Formula & System & Functional & Remark & Result \\
\hline
atomic F adsorbed on Mo(110) precovered with 10.7 C per nm² & 1.12 nm² cell & optB88-vdW//rev-vdW-DF2 & the same calculation in rev-vdW-DF2 missed its lab check on clean surfaces; the surface itself rearranges; the layer rearranges into a lower form than its reference; may include a further rebuilding of the surface & adsorption energy (negative if bound) -5.66 eV; change in adsorption energy from the clean surface (positive if weaker) -0.48 eV \\
SiO$_{2}$/strained-Si$_{0.75}$Ge$_{0.25}$(110) (in-plane lattice constant of Si) & O atom (bonded to 2 Si at 1.60 to 1.61 Å with an angle of 166°; 2.5 Å from the defect's centre; 0.4 Å into the amorphous SiO2 from the interface) at interstitial O (charge 0; 0.3 Å into the Si0.75Ge0.25 from the interface) in a stack & r2SCAN ΔSCF on HSE06 geometries & atoms' shifts narrowly missed their lab check; one small model of the interface & core-level O 1s binding-energy shift (relative to the mean line inside the amorphous SiO2 without the defect) -0.79 eV \\
a-InGaZnO$_{4}$ (cooling rate 3 K/ps) & O atom (bonded to 3 In and 1 Ga; 3.68 Å from the defect) at an O vacancy (charge +2; the missing O was bonded to 2 In, 1 Ga and 1 Zn; nearest metals In at 2.0 Å, Zn at 2.1 Å, Ga at 2.3 Å, In at 2.8 Å and In at 2.8 Å) & HSE06 on r2SCAN geometries & such values missed their lab check; a learned potential made the glass; includes a lasting rearrangement of the glass & quadrupole coupling C_Q of ¹⁷O -2.69 MHz \\
NF2 adsorbed on α-cristobalite SiO2(101) with 4.9 single silanols per nm² & coverage 0.61 per nm², reacted: split into NOHF (with OH from the surface, unbound) and F (on Si), 1 F-N bond opened & ωB97M-V//r2SCAN+rVV10 & the same calculation in r2SCAN+rVV10 missed its lab check; other products may be lower & reactive adsorption energy from the gas (negative if exothermic) -1.36 eV \\